| formula | system | theory | remark | result |
|---|---|---|---|---|
| H-Si(110) surface with each top Si atom singly terminated | etch step (*Si)(*SiH)2SiH + Br(g) → (*Si)(*SiH)2Si• + HBr(g) (Br• taking H), supercell cross-section 1.25 nm² | HSE06-D3(BJ)//r2SCAN+rVV10 | this method missed its lab check on barriers; no saddle was found; semilocal DFT tends to lower or remove radicals' barriers | overall energy barrier (largest increase from any state to a subsequent one, including desorption) 0.32 eV |
| S penetration into Ru(10$\bar{1}$0) | θ = 1.4 S atoms nm⁻², penetration from the preferred surface site to the preferred site 2.15–4.3 Å deep | RPBE on rescaled rev-vdW-DF2 geometries | not checked against measurements; the saddle leads to a state with a displaced host atom | ZPE-uncorrected overall barrier 6.32 eV |